Relaxed structures from a DFT study of these cases:
- bis(ethylcyclopentadienyl)ruthenium adsorbed on a full inhibitor layer of 1,2,4-triazole (bound by triazole → C2H2N3* + ½ H2; 5.4 per nm²) on bare Cu(111)
- the reaction Ru(EtCp)2 → C14H17Ru* + H* (by C-H scission; Ru(EtCp)2 = bis(ethylcyclopentadienyl)ruthenium) at a full inhibitor layer of 1,2,4-triazole (bound by triazole → C2H2N3* + ½ H2; 5.4 per nm²) on bare Cu(111)
- the reaction [C2H2N3]* + Ru(EtCp)2 → EtCp* + [C2H2N3]Ru(EtCp)* (Ru(EtCp)2 = bis(ethylcyclopentadienyl)ruthenium) at a full inhibitor layer of 1,2,4-triazole (bound by triazole → C2H2N3* + ½ H2; 5.4 per nm²) on bare Cu(111)
- the reaction Ru(EtCp)2 → Ru(EtCp)* + EtCp* (Ru(EtCp)2 = bis(ethylcyclopentadienyl)ruthenium) at a full inhibitor layer of 1,2,4-triazole (bound by triazole → C2H2N3* + ½ H2; 5.4 per nm²) on bare Cu(111)
- bis(ethylcyclopentadienyl)ruthenium adsorbed on a full inhibitor layer of 1,2,4-triazole (bound by triazole → C2H2N3* + ½ H2; 5.4 per nm²), less one molecule per cell, on bare Cu(111)
- the reaction Ru(EtCp)2 → C14H17Ru* + H* (by C-H scission; Ru(EtCp)2 = bis(ethylcyclopentadienyl)ruthenium) at a full inhibitor layer of 1,2,4-triazole (bound by triazole → C2H2N3* + ½ H2; 5.4 per nm²), less one molecule per cell, on bare Cu(111)
- the reaction Ru(EtCp)2 → Ru(EtCp)* + EtCp* (Ru(EtCp)2 = bis(ethylcyclopentadienyl)ruthenium) at a full inhibitor layer of 1,2,4-triazole (bound by triazole → C2H2N3* + ½ H2; 5.4 per nm²), less one molecule per cell, on bare Cu(111)

They can include metastable forms and reference structures, such as a clean host or a free molecule. Learned potentials proposed many of the starting structures, and made any amorphous part.

A slab (C30Cu108H34N24Ru), relaxed in r2SCAN+rVV10 with the first 54 atoms held:
197
Lattice="13.0813 0 0 -6.5407 11.3288 0 0 0 30" pbc="T T F"
Cu 2.907 0 6
Cu 7.267 0 6
Cu 11.628 0 6
Cu 0.727 1.259 6
Cu 5.087 1.259 6
Cu 9.448 1.259 6
Cu -1.454 2.518 6
Cu 2.907 2.518 6
Cu 7.267 2.518 6
Cu 0.727 3.776 6
Cu 5.087 3.776 6
Cu 9.448 3.776 6
Cu -1.454 5.035 6
Cu 2.907 5.035 6
Cu 7.267 5.035 6
Cu -3.634 6.294 6
Cu 0.727 6.294 6
Cu 5.087 6.294 6
Cu -1.454 7.553 6
Cu 2.907 7.553 6
Cu 7.267 7.553 6
Cu -3.634 8.811 6
Cu 0.727 8.811 6
Cu 5.087 8.811 6
Cu -5.814 10.07 6
Cu -1.453 10.07 6
Cu 2.907 10.07 6
Cu 1.454 0 8.056
Cu 5.814 0 8.056
Cu 10.174 0 8.056
Cu -0.727 1.259 8.056
Cu 3.634 1.259 8.056
Cu 7.994 1.259 8.056
Cu 1.454 2.518 8.056
Cu 5.814 2.518 8.056
Cu 10.174 2.518 8.056
Cu -0.727 3.776 8.056
Cu 3.634 3.776 8.056
Cu 7.994 3.776 8.056
Cu -2.907 5.035 8.056
Cu 1.454 5.035 8.056
Cu 5.814 5.035 8.056
Cu -0.727 6.294 8.056
Cu 3.634 6.294 8.056
Cu 7.994 6.294 8.056
Cu -2.907 7.553 8.056
Cu 1.454 7.553 8.056
Cu 5.814 7.553 8.056
Cu -5.087 8.811 8.056
Cu -0.727 8.811 8.056
Cu 3.634 8.811 8.056
Cu -2.907 10.07 8.056
Cu 1.454 10.07 8.056
Cu 5.814 10.07 8.056
Cu 2.157 1.249 10.112
Cu 6.538 1.259 10.08
Cu 10.895 1.259 10.131
Cu -0.017 2.507 10.131
Cu 4.343 2.521 10.109
Cu 2.174 3.733 10.101
Cu 6.523 3.73 10.144
Cu 0 5.008 10.106
Cu 4.368 5.013 10.087
Cu 8.733 5.023 10.107
Cu -2.191 6.278 10.1
Cu 2.166 6.277 10.094
Cu 6.547 6.273 10.072
Cu 0.006 7.551 10.096
Cu 4.335 7.552 10.128
Cu -2.209 8.823 10.11
Cu 2.16 8.782 10.109
Cu 6.515 8.755 10.098
Cu -4.372 10.032 10.061
Cu -0.019 10.04 10.149
Cu 4.375 10.059 10.129
Cu -2.178 11.302 10.083
Cu 2.177 11.324 10.07
Cu 6.525 11.31 10.059
Cu 8.715 2.512 10.16
Cu 10.89 3.785 10.163
Cu 8.711 7.532 10.166
Cu 5.065 1.227 12.048
Cu 2.924 4.999 12.049
Cu -1.458 7.618 12.034
Cu 7.268 9.998 12.012
Cu -3.665 11.267 12.044
Cu 7.252 0.006 12.066
Cu 0.723 1.155 12.139
Cu 9.498 1.184 12.144
Cu 0.818 3.687 12.145
Cu 7.258 4.993 12.059
Cu 0.71 6.337 12.108
Cu 5.099 6.264 12.075
Cu 2.895 10.05 12.055
Cu 2.899 2.373 12.192
Cu 7.179 2.496 12.233
Cu -1.488 2.618 12.166
Cu 9.391 3.743 12.209
Cu 5.08 3.824 12.229
Cu -1.414 5.113 12.178
Cu -3.597 6.325 12.185
Cu 2.937 7.461 12.175
Cu 7.253 7.45 12.181
Cu -3.692 8.795 12.195
Cu 5.042 8.839 12.208
Cu 0.702 8.872 12.231
Cu 5.123 11.274 12.152
Cu -1.443 10.113 12.261
N 12.487 0.777 13.829
N -0.259 5.438 13.849
N 8.816 1.108 13.976
N 7.564 1.676 14.031
N 11.895 2.011 14.02
N 0.726 4.469 13.959
N 6.492 7.473 14.022
N 2.301 7.587 14.026
N 3.57 2.492 14.054
N 4.463 3.538 14.106
N 9.323 4.389 14.083
N 9.525 5.75 14.068
N 1.335 8.571 14.081
N 5.642 8.556 14.087
N -3.346 9.319 14.062
N -2.124 9.948 14.139
C -0.088 0.434 15.028
C -0.351 5.989 15.074
C 9.036 0.585 15.18
C 1.132 4.52 15.222
H -6.095 10.839 15.183
C 7.131 1.452 15.277
C 3.372 2.119 15.321
C -0.996 2.304 15.298
C -3.452 6.112 15.344
H -1.018 6.808 15.287
C 6.594 7.021 15.276
C 2.695 7.398 15.287
C -3.891 9.435 15.275
H 9.954 0.07 15.427
C 4.711 3.734 15.401
C 9.303 4.044 15.371
C 5.323 8.682 15.375
C 1.243 8.901 15.37
C -2.032 10.386 15.397
H 7.197 6.166 15.541
H -4.853 9.01 15.524
H 2.709 1.313 15.6
H 6.176 1.802 15.637
H 1.906 3.883 15.617
H 3.439 6.664 15.558
H -3.291 7.133 15.65
H 9.156 3.032 15.71
H 4.656 9.446 15.745
H 0.572 9.66 15.732
H -1.339 3.222 15.753
H 5.382 4.501 15.757
H -1.179 10.935 15.763
N 8.017 0.782 16.026
N -0.319 1.347 15.963
N 0.477 5.438 15.952
N -3.104 10.083 16.141
N 4.059 2.869 16.194
N 9.495 5.086 16.192
N 5.896 7.752 16.151
N 2.073 8.203 16.152
H 0.882 3.084 17.503
H 10.438 1.775 17.617
H 3.713 10.665 17.596
H 1.082 0.405 17.87
H 5.426 10.895 18.002
C 4.488 10.444 18.336
H 4.61 9.361 18.37
H 2.677 0.661 18.529
C 0.904 3.059 18.579
H 10.121 4.277 18.567
C 10.42 2.06 18.658
C 1.619 0.576 18.806
H 0.424 5.166 19.144
C 10.257 3.387 19.164
H -4.805 9.796 19.258
C 1.183 1.895 19.36
C 0.654 4.158 19.453
C -5.102 10.724 19.748
C 4.076 10.992 19.696
C 10.55 1.157 19.758
Ru -0.873 2.642 19.792
H 3.083 10.599 19.95
H 6.938 10.628 20.058
H 4.75 10.629 20.476
C 10.298 3.311 20.59
H -4.492 10.833 20.647
C 1.071 2.278 20.735
C 0.755 3.674 20.793
C 10.49 1.942 20.953
H 10.21 4.143 21.271
H 1.215 1.63 21.585
H 0.615 4.255 21.692
H 10.559 1.554 21.959

A slab (C30Cu108H34N24Ru), relaxed in r2SCAN+rVV10 with the first 54 atoms held:
197
Lattice="13.0813 0 0 -6.5407 11.3288 0 0 0 30" pbc="T T F"
Cu 2.907 0 6
Cu 7.267 0 6
Cu 11.628 0 6
Cu 0.727 1.259 6
Cu 5.087 1.259 6
Cu 9.448 1.259 6
Cu -1.454 2.518 6
Cu 2.907 2.518 6
Cu 7.267 2.518 6
Cu 0.727 3.776 6
Cu 5.087 3.776 6
Cu 9.448 3.776 6
Cu -1.454 5.035 6
Cu 2.907 5.035 6
Cu 7.267 5.035 6
Cu -3.634 6.294 6
Cu 0.727 6.294 6
Cu 5.087 6.294 6
Cu -1.454 7.553 6
Cu 2.907 7.553 6
Cu 7.267 7.553 6
Cu -3.634 8.811 6
Cu 0.727 8.811 6
Cu 5.087 8.811 6
Cu -5.814 10.07 6
Cu -1.453 10.07 6
Cu 2.907 10.07 6
Cu 1.454 0 8.056
Cu 5.814 0 8.056
Cu 10.174 0 8.056
Cu -0.727 1.259 8.056
Cu 3.634 1.259 8.056
Cu 7.994 1.259 8.056
Cu 1.454 2.518 8.056
Cu 5.814 2.518 8.056
Cu 10.174 2.518 8.056
Cu -0.727 3.776 8.056
Cu 3.634 3.776 8.056
Cu 7.994 3.776 8.056
Cu -2.907 5.035 8.056
Cu 1.454 5.035 8.056
Cu 5.814 5.035 8.056
Cu -0.727 6.294 8.056
Cu 3.634 6.294 8.056
Cu 7.994 6.294 8.056
Cu -2.907 7.553 8.056
Cu 1.454 7.553 8.056
Cu 5.814 7.553 8.056
Cu -5.087 8.811 8.056
Cu -0.727 8.811 8.056
Cu 3.634 8.811 8.056
Cu -2.907 10.07 8.056
Cu 1.454 10.07 8.056
Cu 5.814 10.07 8.056
Cu 2.156 1.249 10.107
Cu 6.536 1.256 10.078
Cu 10.892 1.263 10.13
Cu -0.018 2.509 10.136
Cu 4.342 2.523 10.106
Cu 2.173 3.735 10.102
Cu 6.518 3.726 10.143
Cu -0.001 5.007 10.107
Cu 4.38 5.026 10.123
Cu 8.734 5.023 10.101
Cu -2.193 6.277 10.104
Cu 2.165 6.273 10.093
Cu 6.537 6.268 10.067
Cu 0.005 7.548 10.098
Cu 4.342 7.535 10.144
Cu -2.207 8.823 10.11
Cu 2.163 8.778 10.108
Cu 6.509 8.761 10.086
Cu -4.37 10.033 10.056
Cu 4.369 10.061 10.122
Cu -2.177 11.3 10.083
Cu 2.173 11.326 10.069
Cu 6.524 11.315 10.053
Cu 8.713 2.511 10.158
Cu 10.89 3.783 10.164
Cu 8.714 7.53 10.154
Cu -0.018 10.037 10.152
Cu 5.061 1.224 12.045
Cu 7.27 4.982 12.04
Cu -1.464 7.613 12.036
Cu 7.265 10.001 12.002
Cu 2.882 10.055 12.05
Cu -3.664 11.267 12.039
Cu 7.245 0.003 12.069
Cu 0.726 1.159 12.133
Cu 9.497 1.184 12.147
Cu 2.925 4.999 12.054
Cu 0.706 6.326 12.11
Cu 7.249 7.481 12.131
Cu 5.123 11.29 12.141
Cu 2.895 2.378 12.177
Cu 7.179 2.491 12.227
Cu -1.489 2.617 12.177
Cu 0.816 3.697 12.155
Cu 9.396 3.741 12.204
Cu -1.429 5.112 12.174
Cu -3.619 6.329 12.198
Cu 5.131 6.253 12.169
Cu 2.928 7.46 12.163
Cu -3.701 8.792 12.188
Cu 0.696 8.865 12.236
Cu 5.026 8.878 12.188
Cu 5.077 3.803 12.252
Cu -1.449 10.11 12.267
N 12.528 0.783 13.812
N -0.314 5.421 13.852
N 6.068 7.115 13.858
N 8.803 1.082 13.977
N 7.55 1.65 14.016
N 11.9 1.993 14.038
N 3.529 2.474 14.041
N 0.686 4.468 13.976
N 2.288 7.552 14.016
N 4.432 3.509 14.141
N 9.302 4.374 14.077
N 9.461 5.741 14.085
N 5.476 8.351 14.051
N 1.312 8.525 14.086
N -3.347 9.292 14.052
N -2.131 9.929 14.151
C -0.042 0.416 15.002
C -0.425 5.978 15.072
C 6.411 6.689 15.088
H -6.015 10.836 15.126
C 8.997 0.539 15.178
C 7.091 1.408 15.248
C 1.082 4.535 15.242
H 6.922 5.751 15.248
C 3.294 2.067 15.29
C -1.006 2.249 15.326
H -1.112 6.784 15.274
C 2.716 7.379 15.268
C -3.908 9.385 15.26
H 9.904 0.012 15.436
C 4.646 3.662 15.45
C 9.246 4.012 15.36
C 9.5 6.09 15.37
C 5.501 8.557 15.36
C 1.246 8.863 15.375
C -2.057 10.349 15.416
H 2.618 1.259 15.529
H 3.474 6.654 15.525
H -4.868 8.946 15.491
H 6.127 1.75 15.591
H 1.861 3.911 15.648
H 9.125 2.99 15.681
H -3.46 7.109 15.698
H 0.573 9.616 15.747
H -1.376 3.142 15.81
H 5.079 9.434 15.827
H -1.212 10.895 15.804
H 5.311 4.408 15.855
N 7.96 0.726 16.005
N -0.303 1.29 15.964
N 0.407 5.448 15.96
N 6.079 7.55 16.045
N 2.104 8.181 16.142
N -3.136 10.027 16.143
N 3.966 2.784 16.2
N 9.369 5.048 16.198
H 0.731 2.973 17.537
H 10.325 1.652 17.569
H 3.672 10.473 17.649
H 5.368 10.965 17.855
H 1.078 0.397 18.244
C 4.546 10.4 18.301
H 4.828 9.347 18.351
H 3.391 1.346 18.529
H 9.711 4.114 18.475
C 10.251 1.945 18.604
C 0.684 3.096 18.607
H 0.08 5.23 18.853
H -3.21 10.967 18.98
C 9.925 3.25 19.087
C 2.977 0.635 19.247
C 1.446 0.686 19.232
C 0.331 4.285 19.309
C 0.945 2.056 19.552
C 10.468 1.077 19.72
C 4.216 10.937 19.687
Ru -1.142 2.729 19.768
H -5.499 11.294 19.949
H 3.34 10.407 20.078
H 3.364 0.893 20.234
H 5.034 10.717 20.381
C 9.945 3.198 20.513
C 0.367 3.988 20.706
C 10.288 1.866 20.901
C 0.745 2.616 20.854
H 9.747 4.022 21.181
H 0.142 4.675 21.507
H 0.859 2.087 21.789
H 10.387 1.505 21.915

A slab (C30Cu108H34N24Ru), relaxed in r2SCAN+rVV10 with the first 54 atoms held:
197
Lattice="13.0813 0 0 -6.5407 11.3288 0 0 0 30" pbc="T T F"
Cu 2.907 0 6
Cu 7.267 0 6
Cu 11.628 0 6
Cu 0.727 1.259 6
Cu 5.087 1.259 6
Cu 9.448 1.259 6
Cu -1.454 2.518 6
Cu 2.907 2.518 6
Cu 7.267 2.518 6
Cu 0.727 3.776 6
Cu 5.087 3.776 6
Cu 9.448 3.776 6
Cu -1.454 5.035 6
Cu 2.907 5.035 6
Cu 7.267 5.035 6
Cu -3.634 6.294 6
Cu 0.727 6.294 6
Cu 5.087 6.294 6
Cu -1.454 7.553 6
Cu 2.907 7.553 6
Cu 7.267 7.553 6
Cu -3.634 8.811 6
Cu 0.727 8.811 6
Cu 5.087 8.811 6
Cu -5.814 10.07 6
Cu -1.453 10.07 6
Cu 2.907 10.07 6
Cu 1.454 0 8.056
Cu 5.814 0 8.056
Cu 10.174 0 8.056
Cu -0.727 1.259 8.056
Cu 3.634 1.259 8.056
Cu 7.994 1.259 8.056
Cu 1.454 2.518 8.056
Cu 5.814 2.518 8.056
Cu 10.174 2.518 8.056
Cu -0.727 3.776 8.056
Cu 3.634 3.776 8.056
Cu 7.994 3.776 8.056
Cu -2.907 5.035 8.056
Cu 1.454 5.035 8.056
Cu 5.814 5.035 8.056
Cu -0.727 6.294 8.056
Cu 3.634 6.294 8.056
Cu 7.994 6.294 8.056
Cu -2.907 7.553 8.056
Cu 1.454 7.553 8.056
Cu 5.814 7.553 8.056
Cu -5.087 8.811 8.056
Cu -0.727 8.811 8.056
Cu 3.634 8.811 8.056
Cu -2.907 10.07 8.056
Cu 1.454 10.07 8.056
Cu 5.814 10.07 8.056
Cu 2.148 1.209 10.091
Cu 6.513 1.235 10.077
Cu 10.902 1.245 10.125
Cu 0.003 2.511 10.107
Cu 4.361 2.51 10.078
Cu 8.711 2.502 10.1
Cu 2.188 3.764 10.079
Cu 6.51 3.764 10.137
Cu 10.893 3.758 10.062
Cu 0.03 5.036 10.075
Cu 8.665 5.021 10.078
Cu -2.191 6.309 10.065
Cu 6.5 6.256 10.146
Cu 8.7 7.524 10.091
Cu 0 7.556 10.145
Cu -2.19 8.795 10.074
Cu 6.513 8.775 10.106
Cu -4.361 10.066 10.065
Cu 0.02 10.064 10.12
Cu -2.21 11.298 10.084
Cu 2.19 11.32 10.142
Cu 6.527 11.294 10.076
Cu 4.329 5.026 10.165
Cu 2.183 6.301 10.167
Cu 4.349 7.543 10.203
Cu 2.167 8.806 10.183
Cu 4.362 10.052 10.172
Cu 2.867 2.415 12.031
Cu -1.414 5.066 11.987
Cu 7.211 0.018 12.139
Cu 0.734 1.209 12.114
Cu 4.999 1.176 12.095
Cu 7.209 2.463 12.083
Cu -1.451 2.664 12.128
Cu 0.766 3.729 12.119
Cu 9.457 3.795 12.062
Cu 9.455 6.259 12.083
Cu 7.307 7.436 12.103
Cu -1.571 7.544 12.148
Cu -3.662 8.807 12.082
Cu -5.761 10.037 12.062
Cu -1.474 10.059 12.062
Cu 11.706 0.005 12.171
Cu 9.562 1.331 12.154
Cu 5.019 3.629 12.191
Cu 2.865 4.944 12.194
Cu 7.184 4.923 12.227
Cu 5.034 6.256 12.245
Cu 0.635 6.365 12.17
Cu 2.869 7.515 12.242
Cu 0.701 8.877 12.248
Cu 2.943 10.159 12.198
Cu 5.131 8.837 12.259
Cu -3.614 11.291 12.374
H -4.409 9.966 13.096
N 9.362 5.121 13.732
N -0.397 0.986 13.847
N 7.547 0.983 13.84
N 1.646 4.586 13.886
N 8.839 1.444 13.992
N -1.07 2.188 14.001
N 0.797 5.673 14.017
N 7.054 7.851 13.968
N -1.349 8.124 14.02
C 3.494 0.925 14.113
N 4.933 4.163 14.087
N 8.064 4.813 14.103
N 4.998 5.538 14.095
N 2.845 8.201 14.098
N 6.005 8.729 14.087
N -0.193 8.871 14.068
N 2.987 9.567 14.066
H 4.412 1.526 14.156
H 2.691 1.646 14.309
C 10.086 5.101 14.863
H -1.938 5.323 14.855
C 6.986 1.075 15.049
C 0.131 0.723 15.055
C 1.824 4.125 15.139
H -2.184 10.528 15.095
H 5.974 0.762 15.231
C 7.636 7.8 15.158
H -5.796 11.188 15.244
C 8.937 1.783 15.275
C -0.898 2.532 15.269
C 0.539 5.767 15.316
C -1.803 8.079 15.273
C 3.074 9.948 15.341
H -3.906 10.612 15.271
C -3.002 11.225 15.266
H 2.446 3.277 15.37
C 4.937 3.795 15.371
C 8.121 4.63 15.418
C 5.053 5.884 15.381
H 8.474 7.16 15.369
C 2.838 7.872 15.39
C 6.04 9.136 15.362
C -0.041 9.203 15.353
H -2.707 7.569 15.554
H 3.21 10.975 15.634
H 9.836 2.189 15.706
H 4.888 2.771 15.705
H -1.306 3.429 15.706
H -0.071 6.546 15.744
H 2.728 6.859 15.739
H 5.133 6.904 15.713
H 0.783 9.792 15.712
H 5.336 9.828 15.782
N 9.36 4.81 15.931
N -0.171 1.643 15.962
N 7.813 1.557 15.972
H 7.266 4.372 16.019
N 1.16 4.827 16.049
N 7.036 8.582 16.061
N -1.011 8.72 16.138
N 5.003 4.835 16.208
N 2.986 8.926 16.199
C 3.736 0.579 16.596
H 1.802 1.691 16.938
H 5.825 0 17.206
C 2.818 1.483 17.24
C 4.948 0.603 17.376
H 6.467 11.253 17.875
H -4.927 8.938 18.057
C 3.467 2.065 18.369
H 5.903 9.652 18.379
C 4.783 1.525 18.452
H -2.315 8.462 18.583
Ru -3.188 11.22 18.643
C 6.003 10.693 18.689
H 5.001 11.094 18.849
C -4.348 9.369 18.861
H 3.033 2.792 19.037
C -2.97 9.115 19.14
H 5.525 1.762 19.199
C -4.836 10.322 19.81
C -6.241 10.815 19.955
H 0.322 0.525 20.295
C -2.596 9.907 20.266
H -1.619 9.943 20.722
C -3.743 10.657 20.671
H 6.363 10.243 20.761
H 2.753 0.024 21.495

A slab (C30Cu108H34N24Ru), relaxed in r2SCAN+rVV10 with the first 54 atoms held:
197
Lattice="13.0813 0 0 -6.5407 11.3288 0 0 0 30" pbc="T T F"
Cu 2.907 0 6
Cu 7.267 0 6
Cu 11.628 0 6
Cu 0.727 1.259 6
Cu 5.087 1.259 6
Cu 9.448 1.259 6
Cu -1.454 2.518 6
Cu 2.907 2.518 6
Cu 7.267 2.518 6
Cu 0.727 3.776 6
Cu 5.087 3.776 6
Cu 9.448 3.776 6
Cu -1.454 5.035 6
Cu 2.907 5.035 6
Cu 7.267 5.035 6
Cu -3.634 6.294 6
Cu 0.727 6.294 6
Cu 5.087 6.294 6
Cu -1.454 7.553 6
Cu 2.907 7.553 6
Cu 7.267 7.553 6
Cu -3.634 8.811 6
Cu 0.727 8.811 6
Cu 5.087 8.811 6
Cu -5.814 10.07 6
Cu -1.453 10.07 6
Cu 2.907 10.07 6
Cu 1.454 0 8.056
Cu 5.814 0 8.056
Cu 10.174 0 8.056
Cu -0.727 1.259 8.056
Cu 3.634 1.259 8.056
Cu 7.994 1.259 8.056
Cu 1.454 2.518 8.056
Cu 5.814 2.518 8.056
Cu 10.174 2.518 8.056
Cu -0.727 3.776 8.056
Cu 3.634 3.776 8.056
Cu 7.994 3.776 8.056
Cu -2.907 5.035 8.056
Cu 1.454 5.035 8.056
Cu 5.814 5.035 8.056
Cu -0.727 6.294 8.056
Cu 3.634 6.294 8.056
Cu 7.994 6.294 8.056
Cu -2.907 7.553 8.056
Cu 1.454 7.553 8.056
Cu 5.814 7.553 8.056
Cu -5.087 8.811 8.056
Cu -0.727 8.811 8.056
Cu 3.634 8.811 8.056
Cu -2.907 10.07 8.056
Cu 1.454 10.07 8.056
Cu 5.814 10.07 8.056
Cu 2.147 1.21 10.099
Cu 6.507 1.236 10.083
Cu 10.895 1.269 10.109
Cu 0.003 2.504 10.126
Cu 4.36 2.512 10.083
Cu 8.701 2.503 10.106
Cu 2.183 3.762 10.082
Cu 6.51 3.76 10.144
Cu 10.899 3.75 10.08
Cu 0.027 5.033 10.077
Cu 8.672 5.017 10.081
Cu -2.184 6.304 10.069
Cu 6.506 6.253 10.138
Cu 8.705 7.522 10.089
Cu -0.001 7.557 10.142
Cu -2.191 8.794 10.075
Cu 6.521 8.777 10.105
Cu 4.346 10.034 10.123
Cu -4.365 10.064 10.076
Cu 0.019 10.067 10.119
Cu -2.21 11.299 10.08
Cu 2.19 11.324 10.143
Cu 6.541 11.3 10.076
Cu 4.33 5.026 10.162
Cu 2.182 6.301 10.16
Cu 4.352 7.539 10.195
Cu 2.164 8.805 10.181
Cu 11.661 0.014 12.048
Cu 2.865 2.425 12.033
Cu -1.417 5.05 11.999
Cu 7.218 0.02 12.141
Cu 4.988 1.176 12.106
Cu 7.2 2.455 12.103
Cu 0.762 3.741 12.122
Cu 9.467 3.785 12.07
Cu -3.616 6.261 12.077
Cu 7.309 7.428 12.094
Cu -3.67 8.811 12.083
Cu -5.784 10.054 12.098
Cu -1.471 10.059 12.058
Cu 0.725 1.191 12.156
Cu 9.581 1.333 12.163
Cu -1.429 2.626 12.203
Cu 5.021 3.643 12.195
Cu 7.201 4.918 12.224
Cu 2.87 4.95 12.189
Cu 5.045 6.269 12.233
Cu 0.626 6.369 12.161
Cu 2.872 7.516 12.23
Cu -1.569 7.551 12.153
Cu 0.706 8.88 12.244
Cu 5.126 8.86 12.225
Cu 2.938 10.161 12.196
Cu -3.608 11.286 12.358
H -4.394 9.978 13.102
N 9.372 5.201 13.749
N 7.548 1.067 13.819
N 1.703 4.644 13.879
N 0.092 1.37 14.009
N 8.861 1.46 14.002
N 0.815 5.698 14.009
N 7.057 7.875 13.954
N -1.34 8.154 14.021
N 6.069 8.828 14.016
C 3.591 0.973 14.06
H 4.52 1.563 14.106
N -0.804 2.415 14.096
N 4.962 4.199 14.088
N 8.085 4.828 14.091
N 5.043 5.573 14.084
N 2.861 8.193 14.082
N -0.162 8.866 14.067
N 3.02 9.558 14.064
H 2.804 1.714 14.247
C 10.089 5.151 14.881
H -1.941 5.394 14.894
C 6.993 1.093 15.037
C 1.867 4.165 15.126
C 7.643 7.873 15.143
H -2.108 10.586 15.076
H 5.973 0.804 15.205
H -3.828 10.678 15.23
C -2.924 11.29 15.231
C 0.343 1.001 15.263
C 8.971 1.703 15.303
C 0.527 5.762 15.304
C -1.796 8.128 15.275
C 6.149 9.332 15.254
C 3.153 9.918 15.341
C -0.992 2.604 15.404
H 2.514 3.335 15.352
C 4.969 3.844 15.376
C 8.139 4.58 15.397
C 5.111 5.932 15.366
H 8.431 7.185 15.4
C 2.884 7.846 15.369
C 0 9.198 15.351
H 1.012 0.195 15.513
H -2.718 7.651 15.554
H 5.499 10.109 15.614
H 3.312 10.938 15.646
H 4.908 2.823 15.719
H -0.116 6.514 15.731
H 2.764 6.83 15.707
H 5.203 6.955 15.688
H 0.843 9.764 15.707
H 9.886 2.032 15.761
H -1.621 3.379 15.809
N 9.365 4.778 15.928
N 7.838 1.475 15.987
H 7.291 4.261 15.977
N 1.161 4.828 16.033
N 7.109 8.763 15.987
N -0.986 8.75 16.137
N -0.314 1.738 16.164
N 5.052 4.891 16.203
N 3.075 8.886 16.187
C 3.817 0.65 16.563
H 1.941 1.877 16.903
C 2.943 1.609 17.198
H -0.682 11.278 17.205
C 5.016 0.602 17.366
H -4.338 8.763 17.784
H 6.631 10.687 17.774
C 3.607 2.146 18.343
C 4.888 1.528 18.446
Ru -3.194 11.318 18.587
C -4.105 9.341 18.665
H 6.026 8.496 18.807
C 6.671 10.563 18.857
H 3.2 2.89 19.011
H 4.701 9.65 18.962
H 5.628 1.712 19.21
H -2.007 8.739 19.167
H 12.892 0.186 19.289
C 5.725 9.436 19.273
C -5 10.285 19.27
C -2.882 9.328 19.401
H 5.734 9.295 20.355
C -4.313 10.848 20.394
C -3.01 10.263 20.475
H 1.825 0.272 21.057
H -2.253 10.496 21.208
